Simulation summary

compound	space group	system	method	remark	result
pseudomorphic Cu monolayer on Ir(111)	-	-	r2SCAN+rVV10	the added element's arrangement is assumed	WF 4.92 eV
amorphous InGaZnO4 (cooled at 3 K/ps)	-	O atom (neighbours Ga at 1.79 Å (which has 3 O), In at 2.14 Å (5 O), In at 2.25 Å (6 O); 1.99 Å from the defect) at an O vacancy (charge +2; the missing O was bonded to 1 In and 2 Ga; nearest metals Ga at 2.2 Å, In at 2.5 Å, Ga at 2.7 Å, Ga at 3.2 Å and In at 3.7 Å)	r2SCAN meta-GGA	such values missed their lab check; a learned potential made the glass; includes a lasting rearrangement of the glass	¹⁷O C_Q 5.85 MHz; asymmetry parameter η of the electric field gradient tensor 0.38
amorphous Al2O3 bearing 7.2 fluorine atoms per square nanometer	-	Al atom (in C2H6Al; bonded to 2 C, and to 2 F of the surface) of reacted AlMe3 (split into C2H6Al (on F) and CH3 (on Al)), at a coverage of 0.90/nm²	r2SCAN ΔSCF on r2SCAN+rVV10 geometries	its lab check passed, but had no case like this; one small patch, and a learned potential made the glass; the surface is metastable, as it has a lower form; its calibration, in a metal, may not carry over; other products may be lower	Al 2p3/2 core-electron binding energy (CEBE) from the adsorbate-free substrate's vacuum level on a scale anchored to one measured line 80.87 eV
low-cristobalite SiO2 (101) facet terminated by single silanols at 4.9/nm²	-	C atom (in a molecule with no bond to the surface; bonded to 2 H, C and Ru; one of 2 alike) of intact adsorbed (2,4-dimethylpentadienyl)(ethylcyclopentadienyl)ruthenium, at a coverage of 0.61/nm²	r2SCAN ΔSCF on r2SCAN+rVV10 geometries	not checked against measurements	core-level C 1s binding-energy shift (relative to C bonded to 2 H, C and Ru in gaseous Ru(EtCp)(dmpd)) 0.11 eV; initial-state part of the C 1s shift (relative to C bonded to 2 H, C and Ru in gaseous Ru(EtCp)(dmpd)) 0.77 eV; final-state (screening) part of the C 1s shift (relative to C bonded to 2 H, C and Ru in gaseous Ru(EtCp)(dmpd)) -0.66 eV
OH-terminated amorphous HfO2 (6.7 OH nm⁻²)	-	reaction O-H* + HfCp2Cl2 → O-Hf(C5H5)Cl2* + CpH (HfCp2Cl2 = dichlorobis(cyclopentadienyl)hafnium) at a full inhibitor layer of acetic acid (bound by AcOH + OH* → C2H3O2* + H2O; 6.7 per nm²), less one molecule per cell,, 1.19 nm² slab cell, gas phase at 10 Pa	transition-state theory on ωB97M-V//r2SCAN+rVV10	not checked against measurements; a surface atom is drawn up, over an unknown barrier; from a constrained structure, not a true saddle; one patch of a glass that a learned potential made; the true top may be higher; with estimated vibrations	log10 of net reaction events per site per second at 150 °C, disregarding competing reactions -9.6; log10 of net reaction events per site per second at 250 °C, disregarding competing reactions -8.2; log10 of net reaction events per site per second at 350 °C, disregarding competing reactions -7.2
gaseous InMe2(PH3)⁺	-	singlet, cation of: dimethyl(phosphine)indium	ωB97X-D3(BJ)	-	central atom–ligand distance d(In–C) 2.097 Å; d(In–P) 2.741 Å; C–In–C angle 157 deg; C–In–P angle 101 deg
(001)-oriented polar orthorhombic ZrO2 (space group Pca2_1) between short-circuited hafnium-terminated HfN(111) electrodes	-	8 cation planes thick, rocksalt HfN coherently strained to the film, sharp interfaces, no domain walls, polarization with respect to cubic fluorite, plane number increasing across the film in the polarization direction	r2SCAN+rVV10	not checked against measurements	mean net Bader charge on the cations of cation layer 7 2.64 e; mean net Bader charge on the cations of cation layer 8 1.95 e
acetic acid adsorbed on Si(111), with one H on each top Si atom	-	molecular adsorption, coverage 0.87 nm⁻²	rev-vdW-DF2//r2SCAN+rVV10	not checked against measurements; at best metastable, as a reacted form is lower in r2SCAN+rVV10	electronic adsorption energy ΔE_ads, exothermic negative -0.21 eV
amorphous indium-zinc oxide (1:1 In:Zn)	-	O atom (bonded to 4 Zn; 3.71 Å from the defect) at an O vacancy holding one H (charge -1; as H on metal; the missing O was bonded to 3 In and 1 Zn; nearest metals In at 1.7 Å, In at 2.3 Å, In at 2.5 Å, In at 2.5 Å and Zn at 3.5 Å)	HSE06 on r2SCAN geometries	such values missed their lab check; a learned potential made the glass; it may ionize in a larger cell; metals trap two of the electrons, and in HSE06 such forms are almost never as stable as charge +1; the sign means little, as η is near 1	¹⁷O C_Q 2.31 MHz
the gas-phase ion-pair formation e⁻ + Ta(O)Me2 → TaMe2⁺ + O⁻ + e⁻	-	-	CCSD(T)//ωB97X-D3(BJ)	not checked against measurements	thermodynamic energy threshold E_thr at 0 K 13.63 eV
amorphous In-Ga-Zn-O (In:Ga:Zn = 5:1:3)	-	O atom (bonded to 1 In, 1 Ga and 1 Zn; 3.23 Å from the defect) at interstitial H (charge +1; as a hydroxyl; nearest metals Ga at 2.4 Å, Zn at 2.5 Å, Zn at 2.6 Å, Zn at 3.1 Å and Ga at 3.2 Å)	HSE06 on r2SCAN geometries	such values missed their lab check; a learned potential made the glass; includes a lasting rearrangement of the glass	¹⁷O C_Q 5.78 MHz
gallium(III) arsenide (GaAs)	-	Ni at an interstitial site (Ni(i)), net spin moment: 1 μB for charge +1, 0 μB for charge 0, metastable defect configuration for charge 0	DD-r2SCAN	one vibration describes it poorly; such values missed their lab check	Huang–Rhys factor in charge state +1, starting from the geometry of charge state 0 5.5; effective mode energy in charge state +1, one-dimensional +1/0 configuration coordinate 11 meV; Huang–Rhys factor in charge state 0, starting from the geometry of charge state +1 69; effective mode energy in charge state 0, one-dimensional +1/0 configuration coordinate 10 meV
Nb2CAs MAX phase	P63/mmc	r2SCAN structure	DFT (PBEsol)	-	ballistic conductance per unit area across the (0001) plane 0.654 ×10¹⁵ S/m²; ballistic conductance per unit area across the (10-10) plane 0.562 ×10¹⁵ S/m²; ballistic conductance per unit area across the (11-20) plane 0.565 ×10¹⁵ S/m²; ballistic conductance per unit area across the (10-11) plane 0.572 ×10¹⁵ S/m²
clean (-111) face of ZrO2 in the monoclinic phase	-	C atom (bonded to H, 2 C and Ru; one of 7 alike) of intact adsorbed Ru(EtCp)2, at a coverage of 0.75/nm²	r2SCAN on r2SCAN+rVV10 geometries	-	ground-state q_Bader(C) -0.10 e; Bader atomic charge q(C) in the core-hole final state, hole charge counted -1.21 e; adsorbate Bader electron gain in the core-hole state (overstates charge transfer) 0.09; range (max − min) of C 1s shifts over like atoms in the initial-state approximation 0.18 eV
one N atom replacing one O atom in amorphous In-Ga-Zn oxide (In:Ga:Zn atomic ratio 2:3:1)	-	O site, original bond lengths Ga–O 1.86 Å, Zn–O 2.05 Å, In–O 2.10 and 2.30 Å	HSE06 (relaxed in HSE06)	a learned potential made the glass; not checked against measurements, and a related check on crystals missed; one site in one model	trap depth Ec − Et (+/0) 0.29 eV; trap depth Ec − Et (0/−) 1.36 eV; trap level Et − Ev (+/−) 1.75 eV; trap level Et − Ev (+/0) 2.29 eV; trap level Et − Ev (0/−) 1.21 eV
the gas-phase dissociation TiF4(NH3) → TiF3(NH3) + F	-	-	ωB97M-V//ωB97X-D3(BJ)	not checked against measurements	dissociation energy at 0 K 5.30 eV